Computed values

HfPdGe (hafnium palladium germanide) (P-62m, hexagonal) / r2SCAN meta-GGA / plasma frequency 1.62 eV / rms Fermi velocity 2.75 ×10⁵ m/s / resistivity times mean free path 62.4 ×10⁻¹⁶ Ω m² / lowest plasma frequency 1.41 eV / highest plasma frequency 1.97 eV / resistivity times mean free path along best axis 47.9 ×10⁻¹⁶ Ω m²
thallium cadmium fluoride (R3c, rhombohedral) / r2SCAN shifted to the HSE06 gap / onset of direct absorption at 1 per μm 5.26 eV / theoretical onset above band gap 0.11 eV / onset of direct absorption at 10 per μm 5.35 eV / direct absorption at 589 nm 0.00 per μm / efficiency of an ideal solar cell 0.5 μm thick by direct absorption 0.0 %
C12H18BrN4O3Re (P-1, triclinic) / r2SCAN+rVV10 / quadrupole coupling size (Br) 36.4 MHz / highest NQR line (Br) 19.7 MHz
intermetallic Ti3Mn2Ga (P4/mmm, tetragonal) / r2SCAN meta-GGA / shear modulus 78.1 GPa / Young's modulus 202 GPa / Poisson ratio 0.30 / density 6.43 g/cm³ / hydrostatic bulk modulus 166 GPa / universal anisotropy index 0.21
AuSc4Se3 (P2/c) / r2SCAN meta-GGA / nearest neighbours (Au–Sc) 2.72 Å / nearest neighbours (Sc–Se) 2.73 Å
ScTiS (scandium titanium sulfide) (P4/nmm, tetragonal) / r2SCAN meta-GGA / quadrupole coupling size (Ti) 4.47 MHz / highest NQR line (Ti) 0.940 MHz / field gradient Vzz (S) 0.48 ×10²¹ V/m² / field gradient's asymmetry (S) 0.70 / quadrupole coupling size (S) 0.800 MHz / highest NQR line (S) 0.431 MHz
Zr3Ru2Si4 (zirconium ruthenium silicide) (C2/m, monoclinic) / r2SCAN meta-GGA / nearest neighbours (Ru–Si) 2.33 Å / nearest neighbours (Zr–Si) 2.71 Å
ZnMnSn2O6 (zinc manganese tin oxide) (R3, rhombohedral) / r2SCAN+U / distance to the next valence band of its spin 0.04 eV
Sr2AgN (Cmcm) / r2SCAN meta-GGA / absorption of a small sphere in water (400 to 700 nm) 28 μm²/μm³ / absorption of a small sphere in water (700 to 1350 nm) 4.3 μm²/μm³
SrLaAuSn (F-43m) / r2SCAN meta-GGA / bulk modulus 51 GPa
Cs2KGaP2 (cesium potassium gallium phosphide) (Ibam, orthorhombic) / r2SCAN+rVV10 / volume 32 Å³ per atom
Ag6Mo10O33 (silver molybdenum oxide) (P-1, triclinic) / r2SCAN shifted to the HSE06 gap / refractive index at 589 nm (at 52° from a) 2.35 / refractive index at 589 nm (at 37° from b) 2.38 / refractive index at 589 nm (nearly perpendicular to the ab plane) 2.51
intermetallic Mg8Pd2Au (Immm, orthorhombic) / r2SCAN meta-GGA / states at Fermi level with spin-orbit coupling 0.33 per eV per atom
Ba2Au3GaSb4 (barium gold gallium antimonide) (P-4m2, tetragonal) / r2SCAN+rVV10 / states at the Fermi level per eV per atom of its element (Ba 5d) 0.16 / states at the Fermi level per eV per atom of its element (Au 5d) 0.10 / states at the Fermi level per eV per atom of its element (Ga 4s) 0.12 / states at the Fermi level per eV per atom of its element (Ga 4p) 0.15 / states at the Fermi level per eV per atom of its element (Sb 5s) 0.034 / states at the Fermi level per eV per atom of its element (Sb 5p) 0.36
Hf3Zr2Fe2 (C2/m) / r2SCAN meta-GGA / nearest neighbours (Hf–Fe) 2.58 Å / nearest neighbours (Zr–Fe) 2.60 Å
MgNi4Sb (magnesium nickel antimonide) (F-43m, cubic) / r2SCAN meta-GGA / energy of formation -0.1 eV per atom
intermetallic Zr2V3Fe (P6_3/mmc, hexagonal) / r2SCAN meta-GGA / mean Bader basin volume (Zr) 15.8 Å³ / mean Bader basin volume (V) 15.6 Å³ / mean Bader basin volume (Fe) 19.1 Å³
Li2ZnAt4 (I-42m, tetragonal) / r2SCAN+rVV10 shifted to the HSE06 gap / onset of direct absorption at 1 per μm 3.32 eV / theoretical onset above band gap 0.04 eV / onset of direct absorption at 10 per μm 3.97 eV / direct absorption at 589 nm 0.00 per μm / efficiency of an ideal solar cell 0.5 μm thick by direct absorption 2.1 %
intermetallic Sc3Cu2Zn4 (C2/m, monoclinic) / r2SCAN meta-GGA (remark: metallic, and in good metals electrons carry most of the heat) / bulk over shear modulus 1.89 / longitudinal sound speed 5.16 km/s / transverse sound speed 2.87 km/s / mean sound speed 3.20 km/s / Debye temperature 375 K / minimum lattice thermal conductivity 0.94 W/(m K)
Pd4Cu5Ag (P4/mmm) / r2SCAN meta-GGA / colour CIELAB (L*) 83 / colour CIELAB (a*) 0.00 / colour CIELAB (b*) 5 / colour CIELAB (C*) 5
Ba2B4Se13 (P2_1/c, monoclinic) / HSE06 hybrid DFT / theoretical band gap 2.2 eV
Mg31NiO32 (magnesium nickel oxide) (Pm-3m, cubic) / r2SCAN+U / bulk modulus 168 GPa
YZr2Cu4Si4 (yttrium zirconium copper silicide) (Immm, orthorhombic) / r2SCAN meta-GGA / field gradient Vzz (Cu) -1.51 ×10²¹ V/m² / field gradient's asymmetry (Cu) 0.75 / quadrupole coupling size (Cu) 8.03 MHz / highest NQR line (Cu) 4.38 MHz
EuPuF6 (europium plutonium fluoride) (R-3m, rhombohedral), 151Eu Mössbauer resonance / r2SCAN meta-GGA / isomer shift against EuF3 (Eu) -6.0 mm/s